{"compound": "Ni2CuAl", "space_group": "I4/mmm", "system": "(110) face, no spin", "method": "r2SCAN meta-GGA", "surface energy γ [J m-2]": 2.38}
{"compound": "Lu15In4HfN20", "space_group": "R3m", "method": "r2SCAN meta-GGA", "bulk elastic modulus [GPa]": 191}
{"compound": "RuP3O9", "space_group": "P-1", "method": "r2SCAN meta-GGA", "calculated band-gap energy [eV]": 0.85}
{"compound": "Bi4W2TeO15", "space_group": "P1", "method": "r²SCAN+U", "E_form [eV/atom]": -1.70}
{"compound": "K3NaRu2O8", "space_group": "C2/c", "method": "r2SCAN meta-GGA", "maximum magnetic moment on an individual atom [Bohr magnetons]": 0.79, "saturation magnetisation μ_0M_s [T]": 0.00, "min(E_non-FM) − EFM [meV per magnetic atom]": -7}
{"compound": "Cu4ZnAl", "space_group": "Amm2", "method": "r2SCAN meta-GGA", "magnetic moment [Bohr magnetons per atom]": 0.00}
{"compound": "ThPd5Cd2", "space_group": "P4/mmm", "system": "(100) surface", "method": "RPBE", "surface energy γ [J m-2]": 1.02}
{"compound": "Nb10S16F3", "space_group": "R3m", "method": "r²SCAN+rVV10", "E_form [eV/atom]": -1.53}